| compound | theory | remark | result |
|---|---|---|---|
| single Sn adatom at an A step (with a square microfacet) of Ir(111) | transition-state theory on r2SCAN+rVV10 | this method missed its lab check on barriers | rate per path of descending the step by a hop (25 °C) 4.3e+09 s⁻¹; rate per path of descending the step by a hop (100 °C) 1.4e+10 s⁻¹; rate per path of descending the step by a hop (250 °C) 5.2e+10 s⁻¹ |
| Au monomer at a close-packed step on Rh(100) | transition-state theory on PBEsol | the same calculation in r2SCAN+rVV10 missed its lab check on barriers | rate per path of descending the step by a hop (25 °C) 0.072 s⁻¹; rate per path of descending the step by a hop (100 °C) 37 s⁻¹; rate per path of descending the step by a hop (250 °C) 44000 s⁻¹; rate per path of descending the step by a hop (400 °C) 2.3e+06 s⁻¹ |
| single In adatom at an A step (with a square microfacet) of Au(111) | transition-state theory on r2SCAN+rVV10 | this method missed its lab check on barriers | rate per path of descending the step by a hop (25 °C) 8.3e+09 s⁻¹; rate per path of descending the step by a hop (100 °C) 2.1e+10 s⁻¹ |
| Co monomer at a close-packed step on V(110) | transition-state theory on PBEsol | the same calculation in r2SCAN+rVV10 missed its lab check on barriers; the adatom is metastable, as it's lower once it enters or rearranges the surface; functionals disagree on its spin | rate per path of descending the step by a hop (25 °C) 8.2e-12 s⁻¹; rate per path of descending the step by a hop (100 °C) 4.4e-07 s⁻¹; rate per path of descending the step by a hop (250 °C) 0.11 s⁻¹; rate per path of descending the step by a hop (400 °C) 110 s⁻¹ |
| a single Sb adatom at an A step (with a square microfacet) of Zn(0001) | transition-state theory on PBEsol with r2SCAN+rVV10's prefactor | the same calculation in r2SCAN+rVV10 missed its lab check on barriers; only a scale, as the barrier is under 3 kT | rate per path of descending the step by a hop (25 °C) 1.7e+11 s⁻¹; rate per path of descending the step by a hop (100 °C) 2.8e+11 s⁻¹; rate per path of descending the step by a hop (250 °C) 5.1e+11 s⁻¹; rate per path of descending the step by a hop (400 °C) 7e+11 s⁻¹ |
| Cu monomer at a close-packed step on Ni(100) | transition-state theory on RPBE | the same calculation in r2SCAN+rVV10 missed its lab check on barriers | rate per path of descending the step by a hop (25 °C) 16 s⁻¹; rate per path of descending the step by a hop (100 °C) 3000 s⁻¹; rate per path of descending the step by a hop (250 °C) 1.2e+06 s⁻¹; rate per path of descending the step by a hop (400 °C) 3.2e+07 s⁻¹ |
| a single Sn adatom at a close-packed step of Cu(100) | transition-state theory on RPBE with r2SCAN+rVV10's prefactor | the same calculation in r2SCAN+rVV10 missed its lab check on barriers | rate per path of descending the step by a hop (25 °C) 0.22 s⁻¹; rate per path of descending the step by a hop (100 °C) 91 s⁻¹; rate per path of descending the step by a hop (250 °C) 88000 s⁻¹; rate per path of descending the step by a hop (400 °C) 3.9e+06 s⁻¹ |
| a single Cu adatom at a B step (with a triangular microfacet) of Ag(111) | transition-state theory on r2SCAN+rVV10 | this method missed its lab check on barriers | rate per path of descending the step by a hop (25 °C) 63000 s⁻¹; rate per path of descending the step by a hop (100 °C) 2.1e+06 s⁻¹; rate per path of descending the step by a hop (250 °C) 1.1e+08 s⁻¹; rate per path of descending the step by a hop (400 °C) 1e+09 s⁻¹ |
| single Rh adatom at an A step (with a square microfacet) of Re(0001) | transition-state theory on r2SCAN+rVV10 | this method missed its lab check on barriers | rate per path of descending the step by a hop (25 °C) 0.0037 s⁻¹; rate per path of descending the step by a hop (100 °C) 3.8 s⁻¹; rate per path of descending the step by a hop (250 °C) 10000 s⁻¹; rate per path of descending the step by a hop (400 °C) 820000 s⁻¹ |
| a single Al adatom at an A step (with a square microfacet) of Os(0001) | transition-state theory on RPBE with r2SCAN+rVV10's prefactor | the same calculation in r2SCAN+rVV10 missed its lab check on barriers | rate per path of descending the step by a hop (25 °C) 6.3e+10 s⁻¹; rate per path of descending the step by a hop (100 °C) 1.5e+11 s⁻¹ |
| a single Sb adatom at a close-packed step of fcc Co(100) | transition-state theory on RPBE | the same calculation in r2SCAN+rVV10 missed its lab check on barriers | rate per path of descending the step by a hop (25 °C) 0.00095 s⁻¹; rate per path of descending the step by a hop (100 °C) 1.2 s⁻¹; rate per path of descending the step by a hop (250 °C) 3900 s⁻¹; rate per path of descending the step by a hop (400 °C) 340000 s⁻¹ |